According to PBEsol, the (100) surface of CsLiI2 in Immm (11.7 Å film) has a VBM depth below vacuum of 5.42 eV.

At the r2SCAN level, the (10-10) surface of CaMg2S3 in P-3m1 (9.8 Å film) shows a VBM depth below vacuum of 4.46 eV.

At the vdW-DF-C09 level, a nanosheet of AsS₂ shows a VBM depth below vacuum of 5.46 eV.

According to r2SCAN+D4, the In₆N₃PAs₂(101̄0) surface in P31m (film 11.5 angstroms in thickness) has a VBM depth below vacuum of 4.83 eV.

At the HSE06 level, the K₃Na₃Bi₂(112̄0) surface in P3m1 (film 14.1 angstroms in thickness) shows a VBM depth below vacuum of 2.88 eV.

According to r2SCAN, the CdSnZn₂Te₄(100) surface in I4̄ (film 9.8 angstroms in thickness) has a VBM depth below vacuum of 5.27 eV.

According to PBEsol, the Hg₂ZnSe₃(112̄0) surface in P3m1 (film 6.3 angstroms in thickness) has a VBM depth below vacuum of 5.44 eV.

At the LDA level, the YCu₃P₂(112̄0) surface in P3̄m1 (film 3.9 angstroms in thickness) shows a VBM depth below vacuum of 4.72 eV.

According to HSE03, the trirutile Cr₂TeO₆(001) surface (film 13.7 angstroms in thickness) has a VBM depth below vacuum of 8.17 eV.

According to HSE03, the InGa₂As₂Sb(100) surface in Imm2 (film 4.2 angstroms in thickness) has a VBM depth below vacuum of 5.33 eV.

At the HSEsol level, the Bi₂SSe₂(001) surface in Pnma (film 11.2 angstroms in thickness) shows a VBM depth below vacuum of 5.96 eV.

According to HSE06+D3(BJ), a nanosheet of Hf₃Zr₂S₅Se₅ in Cm (1 ML) has a VBM depth below vacuum of 6.39 eV.

According to PBEsol, the CaAg₂S₂(112̄0) surface in P3̄m1 (film 8.3 angstroms in thickness) has a VBM depth below vacuum of 4.64 eV.

At the MS0 level, the (100) surface of PbSnSe2 in P4/nmm (6.5 Å film) shows a VBM depth below vacuum of 4.39 eV.

According to LDA, the BeCd₃S₄(100) surface in I4̄2m (film 14.0 angstroms in thickness) has a VBM depth below vacuum of 6.27 eV.

According to r2SCAN, the (100) surface of Cs3AuGe4 in Pmmn (17.8 Å film) has a VBM depth below vacuum of 2.55 eV.

According to r2SCAN+D3(BJ), a sheet of PdSe6I2 in P-1 (3 layers) has a VBM depth below vacuum of 5.67 eV.

According to optB88-vdW, the NaBaAgSnSe₄(100) surface in I4̄ (film 3.7 angstroms in thickness) has a VBM depth below vacuum of 5.93 eV.

At the HISS+SOC level, a thin (100)-oriented layer of K₂CaBr₄ (thickness ≈ 12 Å, indices referred to the ordered cell, Cl substituted for the outermost Br) shows a VBM depth below vacuum of 7.01 eV.

At the PBEsol level, the Cs₃H₂F(001) surface in Immm (film 19.6 angstroms in thickness) shows a VBM depth below vacuum of 2.95 eV.

According to HSE06, the KCuH₂(110) surface in C2/m (film 8.3 angstroms in thickness) has a VBM depth below vacuum of 3.96 eV.

According to HSE06, the HgZnSSe(010) surface in Pm (film 14.1 angstroms in thickness) has a VBM depth below vacuum of 6.10 eV.

At the rMS-RPBEl level, the Cd₂ZnSeTe₂(100) surface in Cmc2₁ (film 13.2 angstroms in thickness) shows a VBM depth below vacuum of 5.35 eV.

At the optB88-vdW level, the Rb₂CuTaSe₄(010) surface in Fddd (film 10.4 angstroms in thickness) shows a VBM depth below vacuum of 4.47 eV.

According to r2SCAN+D3(BJ), a nanosheet of ZrTeS₄ in P2/m (3 layers thick) has a VBM depth below vacuum of 6.12 eV.

According to r2SCAN, the NiPtO₃(112̄0) surface in R3̄ (film 10.3 angstroms in thickness) (remark: not the ground state) has a VBM depth below vacuum of 6.42 eV.

According to LDA, a nanosheet of Mo₂SeTe₃ in Cm (1 ML) (remark: doubtful) has a VBM depth below vacuum of 5.39 eV.

At the BEEF-vdW level, a sheet of VOF2 in Imm2 (2 layers) shows a VBM depth below vacuum of 7.17 eV.

At the MVS level, the K₂NaIrH₆(110) surface in Fm3̄m (film 5.7 angstroms in thickness) shows a VBM depth below vacuum of 4.29 eV.

At the GAM level, the K₃Na₂I₅(010) surface in Immm (film 6.8 angstroms in thickness) shows a VBM depth below vacuum of 5.68 eV.

At the HSE06 level, the (100) surface of AlAsO4 in P21 (8.9 Å film) (remark: doubtful: a missing or small moment may come from starting with too little spin, or none) shows a VBM depth below vacuum of 7.70 eV.

At the HSEsol level, the (010) surface of PbCd2ZnSe4 in Cm (6.4 Å film) shows a VBM depth below vacuum of 5.73 eV.